Simulation summary

According to LDA on PBEsol geometries, Ca randomly substituted for Si in rhombohedral calcium disilicide [R3̄m, rhombohedral] (Si-site fraction 9%, overall site fraction 6.1/100) (remark: the lattice partly rebuilt itself on relaxing; a cell changed shape, which a film might not allow) has a density of states at the Fermi level of 0.28 states/(eV atom).
According to HISS, an interstitial nitrogen atom (Nᵢ) in monoclinic gallium oxide (total magnetic moment 0 μB for q = +3 and 1 μB for q = +2, metastable configuration at q = +3) (remark: the same atoms are lower as another defect; such values missed their lab check) has an emission width at 0 K (electron capture at charge +3) of 0.66 eV.
According to r2SCAN, oxygen vacancy in TiN(001)/a-Al₂O₃/TiN(001) stack with 5.2 extra O atoms per nm² (interface 2, a-Al₂O₃ side, 5.9 Å from the electrode's surface plane, site bonded to 3 Al, 8.6×10¹³ /cm²) (remark: one site in one model) has a charge state at the electrode's Fermi level of 2 e, a number of Bader electrons that the electrode gains from the defect of 0.80 and a shortest distance across the vacancy, Al-Al of 4.26 Å.
At the transition-state theory on rev-vdW-DF2//r2SCAN+rVV10 level, bis(tert-butylimido)bis(dimethylamido)molybdenum adsorbed on a full inhibitor layer of acetic acid (bound by AcOH → C2H3O* + O* + ½ H2; 3.9 per nm²) on pristine Mo(110) (lateral cell area: 1.54 nm²) (remark: not checked against measurements; with estimated vibrations) shows a Arrhenius activation energy of molecular desorption (250 °C) of 0.71 eV, a log10 of the rate constant of molecular desorption in s⁻¹ (150 °C) of 11.2 and a log10 of the rate constant of molecular desorption in s⁻¹ (250 °C) of 12.8.
At the r2SCAN+rVV10 level, polar orthorhombic (Pca21) ZrO2 with Ca on 3.12% of the cation sites and compensating vacancies on 1.56% of the O sites ((111) film at -2% biaxial strain, one quasi-random Zr31CaO63 cell, single domain, axis 1 the long one and 3 along the polarization as counted from fluorite) (remark: not checked against measurements) shows an elastic constant C11 of 404 GPa, an elastic constant C22 of 383 GPa, an elastic constant C33 of 366 GPa, an elastic constant C23 of 128 GPa, an elastic constant C13 of 132 GPa and an elastic constant C12 of 170 GPa.
According to r2SCAN+rVV10, acetic acid adsorbed on bare (100) face of TiN (lateral cell area: 1.16 nm²) (remark: its electronic state is in doubt) has a change in the cell's dipole moment on adsorption (positive if its positive end points outward) of 0.25 e Å, a change in work function on adsorption of -0.40 eV, a zero-point correction to the adsorption energy of -0.02 eV and a harmonic entropy of adsorption (250 °C, 1 bar) of -171 J/(mol K).
At the HSE06 on r2SCAN geometries level, an In atom (neighbours O at 2.08, 2.10, 2.17, 2.18 and 2.29 Å; nearest metal In at 3.20 Å; 2.25 Å from the defect) at an O vacancy (charge +1; the missing O was bonded to 3 In and 1 Ga; nearest metals Ga at 1.8 Å, In at 2.3 Å, In at 2.6 Å, In at 2.7 Å and In at 3.7 Å) in non-crystalline In–Ga–Zn oxide with [In]:[Ga]:[Zn] = 3:2:1 (remark: not checked against measurements; a learned potential made the glass; this method's Ga and In couplings were 30 to 70% too small in two measured radicals; the isotropic part lacks core polarization; this form is never the stable one in HSE06) shows an isotropic ¹¹⁵In hyperfine coupling of 583 MHz, a principal ¹¹⁵In hyperfine value (smallest in size) of 562 MHz, a principal ¹¹⁵In hyperfine value (middle in size) of 564 MHz and a principal ¹¹⁵In hyperfine value (largest in size) of 623 MHz.
According to r2SCAN, Lu–vacancy pair on the Al sublattice in cubic intermetallic Al₃Lu [Pm3̄m, cubic] (remark: not checked against measurements) has a binding energy (positive if they attract) (Al vacancy and Lu on Al's site) of 0.26 eV.
According to PBE0-D3(BJ)/SMD//B3LYP-D4 with 12 explicit outer waters, the anation of [MoF₄(H₂O)₂]⁻ by F⁻ to [MoF₅(H₂O)]²⁻ in aqueous media (leaving group H₂O) (remark: the same calculation in ωB97M-V/SMD missed its lab check; the method's mean absolute error on like measurements is 2.2 log units) has a log10 of the binding constant at 25 °C of -2.6.
According to LAK on r2SCAN geometries, a Ga atom (bonded to 5 O; 3.64 Å from the defect) at an O vacancy (charge +2; the missing O was bonded to 1 In and 2 Ga; nearest metals Ga at 2.3 Å, Ga at 2.3 Å, Ga at 2.6 Å, Ga at 2.8 Å and In at 3.1 Å) in a-In-Ga-O (cation ratio In:Ga = 1:1) (remark: such values missed their lab check; a learned potential made the glass) has a quadrupole coupling C_Q of ⁷¹Ga of -28.1 MHz.
According to B3LYP-D4/C-PCM, the second transition state in the aqueous cleavage of the Y-O bond of Y(OH)2(H2O)-OSi(OH)3 (a cluster model of a silicate of Y) by HF with H3O⁺ (3 further explicit waters, etchant at 1 mol/L, its parts already together, a path on which the metal first binds the new group; at this point: 2 H transfers) has a Y-O distance (bond to the leaving group) of 2.369 Å and a magnitude of the imaginary frequency of 1007 cm-1.
According to HSE06 ΔSCF on r2SCAN+rVV10 geometries, an N atom (in C2H6N; bonded to 2 C, and to In of the surface) of the adsorbed product of the step Hf(NMe2)4 → Hf(NMe2)3* + NMe2* on bare (110) face of InP (surface coverage 0.68 nm⁻²) (remark: not checked against measurements; the product may have lower forms) has a core-level N 1s binding-energy shift (relative to N bonded to 2 C and Hf in gaseous Hf(NMe2)4) of -1.21 eV.
According to r2SCAN, an O atom (bonded to 2 Ga and 2 Zn; 2.70 Å from the defect) at an O vacancy holding two H (charge +2; as one H on metal and a hydroxyl; the missing O was bonded to 2 Ga and 1 Zn; nearest metals Ga at 1.8 Å, Zn at 1.9 Å, Ga at 2.0 Å, Ga at 3.2 Å and Ga at 3.4 Å) in non-crystalline In–Ga–Zn oxide with [In]:[Ga]:[Zn] = 1:1:4 (remark: such values missed their lab check; a learned potential made the glass) has a quadrupole coupling C_Q of ¹⁷O of 4.08 MHz and a field-gradient asymmetry η of 0.31.
At the r2SCAN+rVV10//rev-vdW-DF2 level, the reaction RhCp(CO)2* → Rh(cyclo[CCHCHCHCH])(CO)2* + H* on Al/Rh-terminated RhAl(110) (remark: this method puts whole depositions too far uphill) shows a reaction energy (each species adsorbed separately) of -0.18 eV.
According to ωB97M-V//ωB97X-D3(BJ), the gas-phase dissociation BCl2(NEt2)⁻ → BCl2⁻ + NEt2 (remark: not checked against measurements; the ion is at best metastable; a dipole-bound anion wouldn't show in this basis) has a dissociation energy at 0 K of 3.23 eV.
According to HSE06, a pair made of a carbon-for-nitrogen substitution and a boron-for-aluminum substitution (CN–BAl) in w-aluminum nitride (most favourable atomic arrangement for each defect charge) (remark: it may have changed its form; not checked against measurements) has a transition level above the valence band top at -2% biaxial strain in the (001) plane (+2/0) of 1.259 eV.
According to r2SCAN, wurtzite Al0.67Sc0.33N with B on 16.7% of the cation sites ((0001) film at +1% biaxial strain, one quasi-random Al24Sc16B8N48 cell, uniform polarization reversal through the layered hexagonal structure) has a spontaneous polarization (half the charge switched along c) of 95.3 μC/cm².
According to CCSD(T)//ωB97X-D3(BJ), the gas-phase dissociative electron attachment e⁻ + Mo(NtBu)H → Mo(NtBu) + H⁻ (remark: not checked against measurements; some of this molecule's thresholds have a large triples correction; a ground state's spin is unsure; spin-contaminated) has a thermochemical threshold energy at 0 K of 2.17 eV.
According to RPBE//rev-vdW-DF2, SiH₃Cl* -> SiH₂Cl* + H* on RhSi(011) with the MnP structure, Si-terminated, in the b < a < c setting (remark: not checked against measurements) has a reaction energy (each species adsorbed separately) of -0.97 eV.
According to ωB97M-V//ωB97X-D3(BJ), gaseous NiHF (name: fluorohydridonickel) (remark: not checked against measurements; not a one-electron transition, so may not be a spectrum's first strong band) has a vertical ionization energy of 11.67 eV.
According to transition-state theory on r2SCAN+rVV10, the reaction Si-N + HBr → Si-Br + H-N of one molecule with one Si-N bond in glassy Si₂N₂O (for one 1.87 Å Si–N linkage singled out for a low-lying reaction product, its attacked Si joined to 1 O and 3 N and its outgoing N bridging 3 Si at 89° and 153° to the linkage) (remark: not checked against measurements; a learned potential made the glass; no tunnelling or back reaction) has a log10 of the prefactor in s⁻¹ (including the zero-point term, 25 °C) of 13.9, a log10 of the rate constant in s⁻¹ (once the molecule is beside the bond, 400 °C) of 3.5, a log10 of the rate per bond in s⁻¹ (in equilibrium with the gas at 1 bar, 400 °C) of -8.0, a log10 of the prefactor in s⁻¹ (including the zero-point term, 400 °C) of 13.3, a log10 of the rate constant in s⁻¹ (once the molecule is beside the bond, 900 °C) of 7.5 and a log10 of the rate per bond in s⁻¹ (in equilibrium with the gas at 1 bar, 900 °C) of -2.3.
At the r2SCAN level, an O atom (bonded to 2 In and 1 Zn; 3.07 Å from the defect) at an O vacancy (charge 0; the missing O was bonded to 1 Ga and 2 Zn; nearest metals Ga at 1.6 Å, Zn at 1.7 Å, Zn at 1.7 Å, Zn at 3.0 Å and Zn at 3.2 Å) in non-crystalline In–Ga–Zn oxide with [In]:[Ga]:[Zn] = 5:1:3 (remark: not checked against measurements; a learned potential made the glass; with the core hole its sign may differ) shows an initial-state O 1s binding-energy shift (relative to its element's mean in the defect-free film) of -0.15 eV and an initial-state O 1s binding-energy shift (relative to the same atom without the defect) of 0.14 eV.
At the PBEsol level, monoclinic (P21/c) Hf0.5Zr0.5O2 with Ga on 6.25% of the cation sites and compensating vacancies on 1.56% of the O sites (clamped to the polar phase's (001) plane at -1% biaxial strain, in its own lowest orientation, one quasi-random Hf15Zr15Ga2O63 cell) (remark: not checked against measurements) shows a mean static permittivity (at fixed strain) of 19.1, a static permittivity normal to the film (at fixed strain, with its long axis along the film's normal and its twofold axis in the film's plane) of 16.5, a mean optical permittivity of 5.10, a lowest principal static permittivity (at fixed strain) of 16.0, a middle principal static permittivity (at fixed strain) of 20.3 and a highest principal static permittivity (at fixed strain) of 20.9.
At the r2SCAN-D4//ωB97X-D3(BJ) level, gaseous thd (name: the neutral radical of the 2,2,6,6-tetramethyl-3,5-heptanedionato ligand) (remark: this method's mean absolute error is over its lab check's limit) shows an adiabatic electron affinity of 2.80 eV.
According to ωB97M-V//ωB97X-D3(BJ), the gas-phase ion-pair formation e⁻ + PtOF → PtO⁺ + F⁻ + e⁻ (remark: not checked against measurements; a ground state's spin is unsure) has a thermochemical threshold energy at 0 K of 10.33 eV.
According to PBEsol (partly with r2SCAN force constants) + T-matrix and Boltzmann transport, a titanium-for-zinc substitution (TiZn) in wurtzite zinc oxide (q = +2, defect density 1×10²⁰ cm⁻³, RTA at 300 K, without phonon-carrier scattering) (remark: the same calculation in r2SCAN missed its lab check on dopants that give free carriers; the defect's scattering is probably a little low) has a phonon frequency (below which 50% of the heat is carried) of 1.8 THz and a phonon mean free path (below which 50% of the heat is carried) of 140 nm.
According to r2SCAN ΔSCF, an In atom (with a share of the trapped electrons; neighbours O at 2.16, 2.20, 2.30 and 2.37 Å; nearest metal In at 2.81 Å; 4.07 Å from the defect) at interstitial H (charge -1; as a hydroxyl; nearest metals In at 2.6 Å, In at 2.7 Å, In at 3.0 Å, In at 3.0 Å and In at 3.1 Å) in non-crystalline In–Ga–Zn oxide with [In]:[Ga]:[Zn] = 3:1:2 (remark: not checked against measurements; a learned potential made the glass; the structure isn't a minimum in HSE06; it may ionize in a larger cell; metals trap two of the electrons, and in HSE06 such forms are almost never as stable as charge +1; includes a lasting rearrangement of the glass; without the cell's charged background, about 0.2 eV higher per unit of positive charge) has a core-level In 3d binding-energy shift (relative to its element's mean in the defect-free film) of -0.45 eV.
At the r2SCAN+rVV10 level, a Cl atom (bonded to Si, and to Ti of the surface; one of 2 alike) of intact adsorbed SiHCl3 on pristine C54 TiSi₂(001) (surface coverage 0.64 nm⁻²) (remark: the thin slab distorts; the surface is metastable, as it has a lower form; at best metastable, as a reacted form is lower) shows a bond length Cl-Si of 2.07 Å, a bond length Cl-Ti (to the surface) of 2.77 Å and a height above the adsorbate-free surface's top heavy atom of 2.7 Å.
According to r2SCAN+rVV10, layered hexagonal ZnO alloyed with Mg (16.7% of the cation sublattice), flat layers imposed (in-plane cell vectors of the wurtzite phase's (0001) plane scaled by +2% biaxial strain, one special quasi-random Zn₄₀Mg₈O₄₈ cell) has a volume per cation site of 21.74 Å³, a c/a ratio of 1.402 and a mean in-plane stress (positive if tensile) of -12.4 GPa.
At the RPBE//PBE0-D3(BJ) level, the gas-phase reaction CH3CH(CH3)NHCCH → CH3CHCH2 + CHCNH2 (remark: not checked against measurements) shows a reaction enthalpy at 298 K of 45.5 kJ/mol.
At the RPBE//rev-vdW-DF2 level, the C₂H₄_ads → CH₂CH_ads + H_ads step on the Ru/Si-terminated surface of CsCl-type RuSi(110) (remark: not checked against measurements) shows a reaction energy (each species adsorbed separately) of 0.57 eV.
At the CCSD(T)//ωB97X-D3(BJ) level, the dissociative (e,2e) reaction of gas-phase IrF yielding Ir⁺ and atomic F (remark: not checked against measurements; includes a large, rough spin-orbit shift; a ground state's spin is unsure) shows a thermochemical threshold energy at 0 K of 12.69 eV.